First-principles data

The band of the O-H stretch of OH bonded to two Al (one mode per cell) at the reacting site before the step O-SiMe3* + Al2Me6 → O-Al2Me5* + SiMe4 (earlier: SiMe3(NMe2) binds at O-H and loses NMe2 as HNMe2) on hydroxylated α-Al2O3(0001), with 15.3 bridging OH per nm² (1.4 nm² cell) was studied in rev-vdW-DF2 (remark: such values missed their lab check in r2SCAN+rVV10), where its wave number (harmonic) equals 3728 cm^-1.
Antisite In on the P sublattice (In$_\text{P}$) in zinc-blende indium phosphide (charge +2, spin 1, about C3v symmetry, nucleus: P with 4 In at 2.54 to 2.55 Å, 8.39 Å from the atom with the most spin, mean of 6 alike) was studied in DD-PBE0 on HSE06 geometries (remark: the ground state is unsure; the isotropic part lacks core polarization), where its isotropic hfcc a(³¹P) equals 9.77 MHz and its ³¹P anisotropic hyperfine coupling constant b (A∥ = a + 2b) equals 2.56 MHz.
Within HSE06, Ca on Hf's site next to a vacancy of O in monoclinic HfO2 in P21/c (charge -1, spin 1/2, on the O site with 3 Hf at a mean 2.08 Å, about C1 symmetry, nucleus: O with 3 Hf at 2.06 to 2.11 Å, 2.11 Å from the atom with the most spin) is found to have an isotropic ¹⁷O HFCC of -6.43 MHz, an anisotropic ¹⁷O hyperfine coupling constant b (A∥ = a + 2b) of -3.39 MHz, a spin density integrated over the atom's Voronoi cell of 0.054 electrons, a l = 0 projected spin population in the atom's PAW sphere of 0.001 electrons and a N$_p$↑ − N$_p$↓ in the atom's PAW sphere of 0.008 electrons.
Within r2SCAN+rVV10, the reaction O-SiH2(NHtBu)* + iPrOH → O-SiH2(OiPr)* + tBuNH2 (co-reactant's ligand exchange; following O-H* + SiH2(NHtBu)2 → O-SiH2(NHtBu)* + tBuNH2; the grafted Si is bonded to one O of the surface) on α-cristobalite SiO2(101) with 4.9 single silanols per nm² (1.63 nm² cell) (remark: so low a frequency is only rough) is found to have a lower bound on the imaginary barrier frequency ω‡ of 121 cm^-1.